Calculated properties

With r2SCAN+rVV10, we obtain for the reaction O-H* + O-VCl3* → (O)2VCl2* + HCl (later ligand exchange; following O-H* + VCl4 → O-VCl3* + HCl; the grafted V is bonded to one O and one OH of the surface) on amorphous SiO2 with 4.1 OH per nm² (1.45 nm² cell) (remark: one patch of a glass that a learned potential made) a Bader charge of the reacting O atom at the transition state of -1.39 e, a Bader charge of the reacting H atom at the transition state of 0.49 e, a Bader charge of the reacting V atom at the transition state of 2.04 e and a Bader charge of the reacting Cl atom at the transition state of -0.49 e. With r2SCAN+rVV10, we obtain for a surface O atom (bonded to 2 Hf, and to Zn of the adsorbate; 0.7 Å below the adsorbate-free surface's top heavy atom; one of 2 alike) beside the adsorbed product of the step O-H* + ZnEt2 → O-ZnEt* + C2H6 on hydroxylated monoclinic HfO2(001), with 7.6 bridging OH per nm² (coverage 0.95 per nm²) (remark: the product may have lower forms) a shortest bond length O-Hf of 2.04 Å, a longest bond length O-Hf of 2.07 Å and a bond length O-Zn (to the adsorbate) of 2.01 Å.